| Formula | Symmetry | Method | Remark | Result |
|---|---|---|---|---|
| CaHPO3·H2O | P21/c | r2SCAN+rVV10 | - | phonon cut-off frequency ν_max 3493 1/cm; ωLO,max at Γ 3493 1/cm; phonon band center 827 1/cm; Debye temperature θD from the average phonon frequency 1587 K; largest phonon DOS gap 890 1/cm; energy of zero-point lattice vibrations 153.9 meV atom⁻¹ |
| monoclinic Er(OH)2Cl | P21/m | r2SCAN+rVV10 | - | phonon cut-off frequency ν_max 3717 1/cm; ωLO,max at Γ 3717 1/cm; phonon band center 746 1/cm; Debye temperature θD from the average phonon frequency 1431 K; largest phonon DOS gap 2800 1/cm; energy of zero-point lattice vibrations 138.7 meV atom⁻¹ |
| rhombohedral CaGeF | R-3m | r²SCAN | - | phonon cut-off frequency ν_max 411 1/cm; ωLO,max at Γ 410 1/cm; phonon band center 197 1/cm; Debye temperature θD from the average phonon frequency 378 K; largest phonon DOS gap 0 1/cm; energy of zero-point lattice vibrations 36.6 meV atom⁻¹ |
| Ba3Nb5O15 | P4/mbm | r²SCAN | has imaginary modes; may be too low, without LO-TO splitting | phonon cut-off frequency ν_max 864 1/cm |
| 9R-BaSiO3 | - | r²SCAN | - | phonon cut-off frequency ν_max 813 1/cm; ωLO,max at Γ 813 1/cm; phonon band center 395 1/cm; Debye temperature θD from the average phonon frequency 758 K; largest phonon DOS gap 0 1/cm; energy of zero-point lattice vibrations 73.5 meV atom⁻¹ |
| Ba2In2O5 | C2/m | r²SCAN | - | phonon cut-off frequency ν_max 633 1/cm; ωLO,max at Γ 633 1/cm; phonon band center 254 1/cm; Debye temperature θD from the average phonon frequency 487 K; largest phonon DOS gap 0 1/cm; energy of zero-point lattice vibrations 47.2 meV atom⁻¹ |
| triclinic CaAsP2 | P-1 | r²SCAN | may be too low, without LO-TO splitting | phonon cut-off frequency ν_max 451 1/cm |
| Mn3O4 | I41/amd | r2SCAN+U | - | phonon cut-off frequency ν_max 675 1/cm; ωLO,max at Γ 675 1/cm; phonon band center 355 1/cm; Debye temperature θD from the average phonon frequency 681 K; largest phonon DOS gap 0 1/cm; energy of zero-point lattice vibrations 66.0 meV atom⁻¹ |